Calculated properties

Q: What does PBEsol give for PtPdTe3Se (space group P3m1)?
A: The softest optical mode frequency at q = 0 (negative if unstable) is 43.08 cm-1.

Task: estimate the PET-OMat-S (machine-learned potential) result for Ru6Ga5Sn (space group Cmmm).
Answer: softest optical mode frequency at q = 0 (negative if unstable) 79.27 cm-1

Q: What does PBEsol give for KOsAlH6 (space group P312)?
A: The softest optical mode frequency at q = 0 (negative if unstable) is 67.92 cm-1.

Q: What does MACE-MPA-0 (machine-learned potential) give for Ba3Zn2Pb2Si2 (space group Cm)?
A: The softest optical mode frequency at q = 0 (negative if unstable) is 29.81 cm-1.

Task: estimate the PBEsol result for Co2GaGe (space group Fm-3m).
Answer: softest optical mode frequency at q = 0 (negative if unstable) 189.3 cm-1

Task: estimate the MACE-MPA-0 (machine-learned potential) result for Mg2CoZn3 (space group R-3m).
Answer: softest optical mode frequency at q = 0 (negative if unstable) 79.98 cm-1

Task: estimate the PET-OMat-S (machine-learned potential) result for Al7P2As3Sb2 (space group Cm).
Answer: softest optical mode frequency at q = 0 (negative if unstable) 52.16 cm-1

Q: What does PET-OMat-S (machine-learned potential) give for Rh2Pt7 (space group Fmmm)?
A: The softest optical mode frequency at q = 0 (negative if unstable) is 90.65 cm-1.

Q: What does PET-OMAD-S (machine-learned potential) give for MgGa2SnN4 (space group Pmm2)?
A: The softest optical mode frequency at q = 0 (negative if unstable) is 127.6 cm-1.

Q: What does SevenNet-l3i5 (machine-learned potential) give for CoGeO3 (space group R32)?
A: The softest optical mode frequency at q = 0 (negative if unstable) is 102.4 cm-1.

Q: What does LDA give for CO2 (space group P4_2/mnm) (pressurized to 1 GPa)?
A: The softest optical mode frequency at q = 0 (negative if unstable) is 132.9 cm-1.

Task: estimate the SevenNet-l3i5 (machine-learned potential) result for Cd5HgS3Se3 (space group P3m1).
Answer: softest optical mode frequency at q = 0 (negative if unstable) 19.80 cm-1

Task: estimate the PET-OMat-S (machine-learned potential) result for Nb3Zr3VBi2 (space group P-62m).
Answer: softest optical mode frequency at q = 0 (negative if unstable) 67.30 cm-1

Q: What does PET-MAD-S 1.6 (machine-learned potential) give for Pb5SSe4 (space group C2/m)?
A: The softest optical mode frequency at q = 0 (negative if unstable) is 34.98 cm-1.

Q: What does HSE06 give for Pd4SnSb (space group P4mm)?
A: The softest optical mode frequency at q = 0 (negative if unstable) is 48.84 cm-1.

Q: What does PBEsol give for L12 TiPd3 (space group Pm-3m)?
A: The softest optical mode frequency at q = 0 (negative if unstable) is 143.9 cm-1.

Q: What does SevenNet-l3i5 (machine-learned potential) give for HfZrSn2O8 (space group Pm)?
A: The softest optical mode frequency at q = 0 (negative if unstable) is 66.95 cm-1.

Task: estimate the rVV10 result for C6Cl2N2S4 (space group P2_1/c) (pressurized to 8 GPa).
Answer: softest optical mode frequency at q = 0 (negative if unstable) 46.47 cm-1

Q: What does MACE-MPA-0 (machine-learned potential) give for V2Mn3CoGe2 (space group R3m)?
A: The softest optical mode frequency at q = 0 (negative if unstable) is 138.3 cm-1.

Q: What does rVV10 give for C20H10N4S2 (space group P-1) (pressurized to 3 GPa)?
A: The softest optical mode frequency at q = 0 (negative if unstable) is 32.73 cm-1.

Q: What does PET-OMAD-S (machine-learned potential) give for Cu2ZnHfS4 (space group P-42m)?
A: The softest optical mode frequency at q = 0 (negative if unstable) is 56.08 cm-1.

Task: estimate the PET-OMAD-S (machine-learned potential) result for Ru7In3 (space group C2/m).
Answer: softest optical mode frequency at q = 0 (negative if unstable) -83.93 cm-1

Task: estimate the PET-OMat-S (machine-learned potential) result for TiPt6Ge6 (space group P6/mmm).
Answer: softest optical mode frequency at q = 0 (negative if unstable) -79.44 cm-1

Q: What does MEAM (force field) give for MnCo2Fe8 (space group C2/m)?
A: The softest optical mode frequency at q = 0 (negative if unstable) is 115.7 cm-1.